First-principles data

* MoCp(CO)2(NO) adsorbed on Mo(111): rev-vdW-DF2 shortest bond from adsorbate Mo to surface Mo 2.68 Å, shortest bond from adsorbate C to surface Mo 2.06 Å, shortest bond from adsorbate O to surface Mo 2.13 Å, shortest bond from adsorbate N to surface Mo 2.00 Å, longest Mo-C bond length within the adsorbate 2.50 Å, longest C-C bond length within the adsorbate 1.44 Å
* a free-standing (111) film of 5 cation layers cut from polar orthorhombic (Pca21) HfO2, polar axis c, with 2 × (O replaced by 2 F) on each face per 45 Å² cell: r2SCAN+rVV10 (remark: not checked against measurements; it may have no barrier to the lower form; only metastable; the k-mesh can miss a band edge) ionisation energy (polarization's positive face) 7.50 eV, ionisation energy (polarization's negative face) 9.15 eV, electron affinity (polarization's positive face) 3.81 eV, electron affinity (polarization's negative face) 5.46 eV, computed band gap (counting any surface states) 3.69 eV
* non-crystalline Ga2O3, Ga atom (bonded to 4 O; 3.84 Å from the defect) at an O vacancy (charge 0; the missing O was bonded to 3 Ga; nearest metals Ga at 1.5 Å, Ga at 1.7 Å, Ga at 2.0 Å, Ga at 2.8 Å and Ga at 3.1 Å): LAK on r2SCAN geometries (remark: such values missed their lab check; a learned potential made the glass) quadrupole coupling C_Q of ⁷¹Ga 3.1 MHz
* gas-phase reaction CH3CHNC(CH3)NC(CH2)CH3 → CH3C(CH2)NCCH3 + CH3CHN: ωB97M(2)//PBE0-D3(BJ) (remark: not checked against measurements) reaction enthalpy at 298 K 332.8 kJ/mol